First-principles data

compound; system; theory; distance of closest approach between K and Se atoms [angstrom]
one K atom on free-standing monolayer 1H-WSe2 with two Se vacancies, one in each face and as close as they can be; where it lands; r²SCAN+rVV10; 3.56